{"formula": "a-GaZnO (Ga:Zn = 1:5)", "case": "Zn atom (bonded to 4 O at 1.90 to 2.03 Å) (the higher in coupling of 2 such), pristine, quenched model 4", "xc": "HSE06 on r2SCAN geometries", "remark": "such values missed their lab check; a learned potential made the glass", "quadrupole coupling C_Q of ⁶⁷Zn [MHz]": 18.2}
{"formula": "a-InZnO (In:Zn = 1:2)", "case": "Zn atom (bonded to 4 O; 2.77 Å from the defect) at interstitial H (charge -1; as a hydroxyl; nearest metals Zn at 2.5 Å, Zn at 2.6 Å, Zn at 2.6 Å, In at 2.7 Å and In at 2.7 Å)", "xc": "HSE06 on r2SCAN geometries", "remark": "such values missed their lab check; a learned potential made the glass; it may ionize in a larger cell; metals trap two of the electrons, and in HSE06 such forms are almost never as stable as charge +1; includes a lasting rearrangement of the glass", "quadrupole coupling C_Q of ⁶⁷Zn [MHz]": 16.7}